DFT results

When NaAg3HfTe4 (P-43m, cubic) (ε = +2.4% along [001], all other strain components zero) is calculated with r²SCAN, the hole conductivity effective mass (directional harmonic mean) is 0.530 m0, the strain energy is 2.332 meV atom⁻¹ and the σ (uniaxial, tension positive) is 0.959 GPa.